First-principles data

Q: What does r2SCAN give for MnPt2 [C2/m]?
A: The ρ is 16.43 g/cm³, the nearest-neighbor distance averaged over all atoms is 2.733 Å, the a is 8.716 Å, the length of lattice vector b is 3.934 Å, the lattice parameter c is 5.504 Å and the β angle of the conventional unit cell is 107.5 degrees.

Q: What does r2SCAN give for ZnBeSeTe [P3m1]?
A: The ρ is 5.117 g/cm³, the nearest-neighbor distance averaged over all atoms is 2.403 Å, the a is 4.006 Å, the lattice parameter c is 19.68 Å and the average Be-site bond length (4 nearest neighbors) is 2.403 Å.

Task: estimate the PBEsol result for MnPt3Ni12 [P4/mmm].
Answer: ρ 12.17 g/cm³, nearest-neighbor distance averaged over all atoms 2.512 Å, a 3.580 Å, lattice parameter c 14.31 Å and average Pt-site bond length (12 nearest neighbors) 2.543 Å

Task: estimate the r2SCAN result for Y2TiHf3Ir6 [Immm].
Answer: ρ 14.96 g/cm³, nearest-neighbor distance averaged over all atoms 2.759 Å, a 4.467 Å, length of lattice vector b 7.138 Å, lattice parameter c 13.33 Å and average Ti-site bond length (8 nearest neighbors) 2.704 Å